Calculated properties

cubic Cu (Fm$\bar{3}$m, No. 225), free-standing 1.99 nm diameter [110] nanowire, 69 atoms per unit cell; r2SCAN meta-GGA; g(E$_F$), electronic density of states per atom at the Fermi level 0.331 states/(eV atom)